First-principles data

When monoclinic Sr₃CoC₃PN₂ (space group Pm) is calculated with r2SCAN50, the calculated band gap E_g is 3.0 eV. We ran HSE06 on a (100)-oriented film of TiGeO₄ (around 9 Å in thickness, indices relative to the ordered structure's axes, outermost Ti exchanged for Hf) and found that its calculated band gap E_g is 4.1 eV. When a (1 1 1)-oriented surface of cubic La₆CSb₂ (space group Fm3̄m) (t_film = 11.5 Å) is calculated with HSE06, the calculated band gap E_g is 0.0 eV. We ran HSE06 on the (101) surface of Pd3Al (space group I4/mcm) (8.9 Å film) and found that its calculated band gap E_g is 0.0 eV. When PdPt6 (space group C2/m) is calculated with SCAN+rVV10, the calculated band gap E_g is 0.0 eV. When a (110)-oriented film of Mg₃Zn₂In (around 9 Å in thickness, indices relative to the ordered structure's axes, outermost Mg exchanged for Ag) is calculated with WC, the calculated band gap E_g is 0.0 eV. When the (010) surface of CsHgFCl2 (space group P21/m) (6.7 Å film) is calculated with HSE06 (remark: doubtful: the cells may differ in a second way, such as a distortion that only some of them made, so their differences needn't come from the stated change), the calculated band gap E_g is 4.3 eV. We ran HSE06 on monoclinic Hf₄Zr₂CN₅ (space group C2/m) and found that its calculated band gap E_g is 0.0 eV. We ran HISS on monoclinic Mg₃Se₂Te (space group Cc) and found that its calculated band gap E_g is 3.6 eV. We ran rVV10 on an atomically thin sheet of monoclinic ordered MoS₀.₅Te₁.₅ (space group C2/m) (number of layers: 2) and found that its calculated band gap E_g is 0.5 eV. When the (010) surface of CaRhZn (space group Pnma) (13.1 Å film) is calculated with HSE06, the calculated band gap E_g is 0.0 eV. When cubic RuPt₇Al₈ (space group Pm3̄m) is calculated with r2SCAN, the calculated band gap E_g is 0.0 eV. When a (1 0 0)-oriented surface of tetragonal CsAuH₃ (space group I4/mmm) (t_film = 12.5 Å) is calculated with r2SCAN, the calculated band gap E_g is 3.4 eV. When a (1 0 0)-oriented surface of monoclinic Fe₃Pt₂Ni (space group C2/m) (t_film = 19.2 Å) is calculated with HSE06, the calculated band gap E_g is 0.0 eV. When a (1 0 0)-oriented surface of tetragonal LaRhNiSnSb (space group P4/nmm) (t_film = 8.8 Å) is calculated with r2SCAN+rVV10, the calculated band gap E_g is 0.0 eV. When a (1 1 0)-oriented surface of tetragonal Cr₄Rh₄Ni₅ (space group I4/m) (t_film = 6.5 Å) is calculated with r2SCAN+rVV10, the calculated band gap E_g is 0.0 eV. When a (0 0 1)-oriented surface of monoclinic Ti₂WCu₄Al (space group P2₁/m) (t_film = 11.3 Å) is calculated with HSE06, the calculated band gap E_g is 0.0 eV. We ran r2SCAN+rVV10 on monoclinic WSeTe (space group C2/m) and found that its calculated band gap E_g is 0.0 eV. We ran HSE06 on monoclinic Hf₃Zr₂Ti₂N₇ (space group C2/m) and found that its calculated band gap E_g is 0.0 eV. When Tl2HfSe3 (space group P21/m) is calculated with HISS+SOC, the calculated band gap E_g is 0.9 eV. We ran vdW-DF2 on monoclinic LuBiO₄ (space group P2/c) and found that its calculated band gap E_g is 0.7 eV. When a (0 0 1)-oriented surface of orthorhombic ZrPtPd₂ (space group Cmcm) (t_film = 4.6 Å) is calculated with HSE06, the calculated band gap E_g is 0.0 eV. When a (0 1 0)-oriented surface of monoclinic In₂B₂As₃Sb (space group Cm) (t_film = 3.7 Å) is calculated with r2SCAN, the calculated band gap E_g is 1.2 eV. We ran r2SCAN on Fe5Pt2PdNi2 (space group P4/mmm) and found that its calculated band gap E_g is 0.0 eV.